Compound & Case & Theory & Remark & Result \\
\hline
gas-phase electron-impact dissociative ionization e + ReH2 → ReH⁺ + H + 2e & - & r2SCAN-D4//ωB97X-D3(BJ) & not checked against measurements; a ground state's spin is unsure & thermochemical threshold at 0 K 10.05 eV \\
a-In–Ga–Zn–O with cation ratio In:Ga:Zn = 5:1:6 & Zn atom (neighbours O at 1.89, 1.91, 1.96 and 2.13 Å; nearest metal Zn at 2.74 Å; 2.26 Å from the defect) at interstitial H (charge +1; as a hydroxyl; nearest metals Zn at 2.2 Å, Zn at 2.3 Å, Zn at 2.4 Å, In at 2.8 Å and In at 2.9 Å) & LAK ΔSCF on r2SCAN geometries & not checked against measurements; a learned potential made the glass; without the cell's charged background, about 0.2 eV higher per unit of positive charge & Zn 2p core-level binding energy shift relative to the Zn average in the defect-free film 0.15 eV \\